Calculated properties

Compound, Space group, System, Functional, Result, experiment
MgZnO2, R-3m, "(11-20) surface, 6.1 Å film", PBE, ionisation energy 4.95 eV, -
ditantalum silicide, Fm-3m, "neutral Si vacancy (VSi), calculated in a cell of 24 atoms", PBE, N(E) within ~0.4 eV of EF 0.717 states/eV per atom, -
anatase titanium dioxide, I41/amd, "(110) facet, thickness t = 6.7 Å", LDA+U, conduction band minimum below the vacuum level 4.10 eV, "TiO2 (anatase, I41/amd): electron affinity = 4.1 eV (conduction band minimum relative to vacuum)"
HZO, P-4m2, "neutral Zr interstitial (Zr_i), (001)-oriented, in-plane biaxial strain of -0.75%, supercell size 24 atoms", PBEsol, calculated widest DOS gap near the Fermi level EF 1.759 eV; calculated electronic gap between occupied and empty levels 1.183 eV, -
AlCdSrSi2, P3m1, "(11-20) facet, thickness t = 4.3 Å", PBE, N(E) within ~0.2 eV of EF 1.046 states/eV per atom, -
arsenic triselenide, C2/m, "two-dimensional (2D) nanosheet, 2L", SCAN, conduction band minimum below the vacuum level 4.47 eV, -
SrCaCd2Br8, -, sheet, LDA, conduction band minimum below the vacuum level 4.57 eV, -
CuNiFe, P3m1, "Cr atom occupying a Fe lattice site (CrFe), substituted fraction x = 1/9", MACE-MPA-0 (machine-learned potential), substitutional energy 0.18 eV, -
2H-tungsten diselenide, -, "As atom occupying a Se lattice site (AsSe), substituted fraction x = 1/16", GFN1-xTB (tight binding), calculated widest DOS gap near the Fermi level EF 0.366 eV; calculated electronic gap between occupied and empty levels 0.000 eV, WSe2 (P63/mmc): band gap = 1.2 eV (n-type)
Mg3F2Br4, I4/mmm, "(100) facet, thickness t = 3.9 Å", PBEsol, calculated energy band gap 2.63 eV, -
SiGe, R3m, "(11-20) surface, 9.9 Å film, hydrogen-capped", PET-OMat-S (machine-learned potential), γ (relative to bulk and molecular H2) 0.158 J/m², -
cubic barium titanate, -, -, PBE, cell length a 4.033 Å; ρ 5.902 g/cm^3; avg. NN distance rNN 2.184 Å; mean interatomic distance between titanium and its 6 nearest neighbouring atoms 2.017 Å, "a = 4.012 Å (cubic perovskite, above 200 C), density = 6 g/cm³ (cubic perovskite, approximate)"